HfS2Br2 (P-1) was studied in PET-MAD-S 1.6+D3(BJ) (machine-learned potential), where its bulk modulus equals 22 GPa.
Hf3Zn (Pm-3m) was studied in PET-OMat-S (machine-learned potential), where its bulk modulus equals 105 GPa.
Within PET-MAD-S 1.6 (machine-learned potential), Nb6PtAl (Pm-3) is found to have a bulk modulus of 146 GPa.
Within GGA-PBEsol, BaCu2InS4 (I222) is found to have a bulk modulus of 63 GPa.
Within SevenNet-l3i5 (machine-learned potential), CaZrPd2 (P4/mmm) is found to have a bulk modulus of 83 GPa.
Within r²SCAN, HfZrN2O (I4mm) is found to have a bulk modulus of 165 GPa.
Within PET-OMAD-S (machine-learned potential), Hf2RuN3 (Immm) is found to have a bulk modulus of 252 GPa.
Mg2ScTaO6 (R3) was studied in GGA-PBEsol, where its bulk modulus equals 168 GPa.
Ti3Pt2Ga (P4/mmm) was studied in GGA-PBEsol, where its bulk modulus equals 180 GPa.
Within PET-OMat-S (machine-learned potential), PdHgF6 (R-3) is found to have a bulk modulus of 23 GPa.
Within rigid-ion Morse (force field), Mg2SnGeO6 (R3) is found to have a bulk modulus of 165 GPa.
ZrFe4Au (F-43m) was studied in MACE-MPA-0 (machine-learned potential), where its bulk modulus equals 176 GPa.
Al2BiSbO8 (Cmmm) was studied in GGA-PBEsol, where its bulk modulus equals 199 GPa.
Within PBEsol+U, Au2HgSiTe4 (I-42m) is found to have a bulk modulus of 55 GPa.
Within GGA-PBEsol, SrSnTeO6 (P312) is found to have a bulk modulus of 95 GPa.
RbSnAs (R3m) was studied in GGA-PBEsol, where its bulk modulus equals 28 GPa.
TiVC (P4/nmm) was studied in MACE-MPA-0 (machine-learned potential), where its bulk modulus equals 238 GPa.
BaZn2MgSi2O8 (P-3) was studied in GGA-PBEsol, where its bulk modulus equals 122 GPa.
Within GGA-PBEsol, SnZrSi2O7 (C2) is found to have a bulk modulus of 119 GPa.
GeSSe (Cc) was studied in GGA-PBEsol, where its bulk modulus equals 19 GPa.
Cd2HgSTe2 (Imm2) was studied in PET-MAD-S 1.6 (machine-learned potential), where its bulk modulus equals 43 GPa.
K2Li2SSe (P4mm) was studied in GGA-PBEsol, where its bulk modulus equals 29 GPa.
Within PBE0, Ag2Cu2TiS4 (I-42m) is found to have a bulk modulus of 56 GPa.
Within GGA-PBEsol, Ca4YScSe6 (C2/m) is found to have a bulk modulus of 62 GPa.